Calculated properties

| crystal | symmetry | method | result |
|---|---|---|---|
| Al3SbTe3 (010) surface | No. 8 | r2SCAN+rVV10 | surface energy 0.71 J/m2 |
| Os2TaLu | No. 225 | r2SCAN+rVV10 | density 18.29 g/cm³; energy above competing phases 41 meV/atom; cohesive energy 7.96 eV/atom; states at Fermi level 0.11 per eV per atom |